DFT results

According to harmonic transition-state theory on optB88-vdW//rev-vdW-DF2, Ni(tmeda)Cl2* + AlH2* → Ni(tmeda)Cl* + AlH2Cl* on the Al/Ni-terminated NiAl(110) surface (tmeda: tetramethylethylenediamine) (remark: the same calculation in rev-vdW-DF2 missed its lab check on barriers; the saddle is only one stage's, and another may be higher; DFT didn't follow the whole path) has a log10 k_fwd (s⁻¹ per site, unit coverages) at 200 °C of 11.5, a log10 k_fwd (s⁻¹ per site, unit coverages) at 300 °C of 11.6, a log10 k_fwd (s⁻¹ per site, unit coverages) at 400 °C of 11.7 and a common logarithm of the rate constant of the back reaction in s⁻¹ per site, at 300 °C and unit coverages of 0.2.